DFT results

Within DFT (LDA), Al5 Co1 Pt4 (P4/mmm) is found to have an electronic density of states near the Fermi level (within about 0.2 eV) of 0.430 states/eV per atom.

Co3CuAl2 (Cm) was studied in DFT-r2SCAN (remark: doubtful: it relaxed to a cell whose proportions differ from the given one's by over 8%), where its electronic density of states near the Fermi level (within about 0.2 eV) equals 0.673 states/eV per atom, its spin polarization near E_F equals -53.14 % and its largest local spin magnetic moment μ_spin equals 1.879 Bohr magnetons.

Within DFT-HSE06, Al2 C3 Zr5 (R-3m) is found to have an electronic density of states near the Fermi level (within about 0.2 eV) of 0.223 states/eV per atom.

Mo1 Re1 Se4 (P-6m2) was studied in PBEsol+SOC, where its electronic density of states near the Fermi level (within about 0.2 eV) equals 0.550 states/eV per atom.

La1 P1 Rh1 (I41md) was studied in HSE12s, where its electronic density of states near the Fermi level (within about 0.2 eV) equals 0.414 states/eV per atom.

β-ditantalum nitride (+2.4% uniaxial strain along [1-100]) was studied in r²SCAN+SOC, where its electronic density of states near the Fermi level (within about 0.2 eV) equals 0.343 states/eV per atom, its strain energy E_s equals 8.369 meV atom⁻¹ and its longitudinal stress in uniaxial tension (+) or compression (−) equals 8.552 GPa.

ScRhIn5 (P4/mmm) (+1% uniaxial strain along [100]) was studied in SCAN, where its electronic density of states near the Fermi level (within about 0.2 eV) equals 0.298 states/eV per atom.

Hg1 Se1 Sn1 Te1 (P3m1) was studied in N12, where its electronic density of states near the Fermi level (within about 0.2 eV) equals 0.253 states/eV per atom.

Within PBEsol+U, GdPt3Ge (P4mm) is found to have an electronic density of states near the Fermi level (within about 0.2 eV) of 0.416 states/eV per atom, a spin polarization near E_F of 1.39 % and a largest local spin magnetic moment μ_spin of 6.903 Bohr magnetons.

Within DFT (LDA), vanadium digermanide (VGe2) (P6222) is found to have an electronic density of states near the Fermi level (within about 0.2 eV) of 0.638 states/eV per atom.

Within DFT-PBEsol, Cu1 Mg4 Pd1 Pt2 (R-3m) is found to have an electronic density of states near the Fermi level (within about 0.2 eV) of 0.336 states/eV per atom, a Voigt–Reuss–Hill shear modulus of 25.58 GPa, a Hill-averaged Young's modulus of 71.24 GPa, an elastic stiffness coefficient c11 of 187.1 GPa, an elastic stiffness coefficient c12 of 83.66 GPa and an elastic stiffness coefficient c13 of 60.24 GPa.

Cu1 Pd2 Ta1 (I4/mmm) was studied in DFT (LDA), where its electronic density of states near the Fermi level (within about 0.2 eV) equals 0.506 states/eV per atom and its mean Fermi speed equals 2.815 10⁵ m/s.

Bi1 S3 Sc4 (I4/mmm) was studied in DFT-r2SCAN, where its electronic density of states near the Fermi level (within about 0.2 eV) equals 0.472 states/eV per atom.

Within optB88-vdW, Fe1 Ga3 Ge2 Sc3 (P-62m) (+2% biaxial strain in the (10-10) plane) is found to have an electronic density of states near the Fermi level (within about 0.2 eV) of 0.354 states/eV per atom.

Co2 Fe1 Ga1 (P4/mmm) was studied in OFR2, where its electronic density of states near the Fermi level (within about 0.2 eV) equals 0.359 states/eV per atom, its mean Fermi speed equals 4.297 10⁵ m/s, its spin polarization near E_F equals 29.34 % and its largest local spin magnetic moment μ_spin equals 2.777 Bohr magnetons.

Within DFT-r2SCAN, Cd3 S1 Se3 Sn1 (Cm) is found to have an electronic density of states near the Fermi level (within about 0.2 eV) of 0.068 states/eV per atom.

β-WB (Cmcm) (+2.4% biaxial strain in the (001) plane, other dimensions held) was studied in N12, where its electronic density of states near the Fermi level (within about 0.2 eV) equals 0.450 states/eV per atom, its mean Fermi speed equals 6.060 10⁵ m/s, its strain energy E_s equals 27.57 meV atom⁻¹ and its avg. in-plane stress (+ = tension) equals 17.00 GPa.

Ge5 Nb1 Si1 Ti2 (C2) (at 4 GPa) was studied in DFT-HSE06, where its electronic density of states near the Fermi level (within about 0.2 eV) equals 0.249 states/eV per atom.

Within optB88-vdW, Cu3 Pt5 (P4/mmm) is found to have an electronic density of states near the Fermi level (within about 0.2 eV) of 1.240 states/eV per atom.

Au2 Pd3 Ti1 (Cmmm) was studied in BEEF-vdW, where its electronic density of states near the Fermi level (within about 0.2 eV) equals 0.487 states/eV per atom.

Within DFT-HSE06, V5PtC2 (Immm) is found to have an electronic density of states near the Fermi level (within about 0.2 eV) of 0.546 states/eV per atom.

Within DFT-PBEsol, Ge5 Nb2 Si1 Ta1 (C2) is found to have an electronic density of states near the Fermi level (within about 0.2 eV) of 0.387 states/eV per atom.

Co2 Ni1 Pd1 (P3m1) was studied in rMS-RPBEl, where its electronic density of states near the Fermi level (within about 0.2 eV) equals 0.794 states/eV per atom, its mean Fermi speed equals 3.835 10⁵ m/s, its spin polarization near E_F equals -58.04 % and its largest local spin magnetic moment μ_spin equals 1.872 Bohr magnetons.

Within DFT-HSE06, Ru1 Ta3 (P4/mmm) is found to have an electronic density of states near the Fermi level (within about 0.2 eV) of 0.267 states/eV per atom and a mean Fermi speed of 8.187 10⁵ m/s.

Within DFT-PBEsol, Cd3HgSTe3 (R3m) is found to have an electronic density of states near the Fermi level (within about 0.2 eV) of 0.447 states/eV per atom.

Pt2 S1 Se5 V1 (P3m1) (on the lattice of TaPt2SSe5) was studied in rVV10, where its electronic density of states near the Fermi level (within about 0.2 eV) equals 0.380 states/eV per atom, its spin polarization near E_F equals 65.31 %, its Voigt–Reuss–Hill shear modulus equals 17.49 GPa, its Hill-averaged Young's modulus equals 45.03 GPa, its elastic stiffness coefficient c11 equals 113.4 GPa and its elastic stiffness coefficient c12 equals 49.72 GPa.

Within DFT-PBEsol, Cr2 Ta5 (R-3m) is found to have an electronic density of states near the Fermi level (within about 0.2 eV) of 1.078 states/eV per atom.

Within WC, Co1 Ni1 Ru1 Si6 (Imm2) is found to have an electronic density of states near the Fermi level (within about 0.2 eV) of 0.346 states/eV per atom.

Ag3 Cu3 La2 Sr1 (P-62m) was studied in TPSS, where its electronic density of states near the Fermi level (within about 0.2 eV) equals 0.675 states/eV per atom.

Within DFT-r2SCAN, Ti2 V6 Zr1 (C2/m) (on the lattice of ZrTi2Nb6) is found to have an electronic density of states near the Fermi level (within about 0.2 eV) of 1.482 states/eV per atom, a Voigt–Reuss–Hill shear modulus of 11.61 GPa, a Hill-averaged Young's modulus of 32.59 GPa, a VRH Poisson's ratio of 0.403, a polycrystalline longitudinal sound velocity of 3.794 km s⁻¹ and a transverse acoustic velocity v_T in polycrystalline form of 1.530 km s⁻¹.

Ga3 La2 Ni4 Zn1 (P-4m2) (+2.4% uniaxial strain along [110], other dimensions held) was studied in SCAN+rVV10, where its electronic density of states near the Fermi level (within about 0.2 eV) equals 0.786 states/eV per atom.

Ba1 Co1 H1 O2 (P4/mmm) was studied in AM05, where its electronic density of states near the Fermi level (within about 0.2 eV) equals 0.621 states/eV per atom, its spin polarization near E_F equals -62.60 %, its Voigt–Reuss–Hill shear modulus equals 80.06 GPa, its Hill-averaged Young's modulus equals 199.5 GPa, its elastic stiffness coefficient c11 equals 223.5 GPa and its elastic stiffness coefficient c12 equals 109.7 GPa.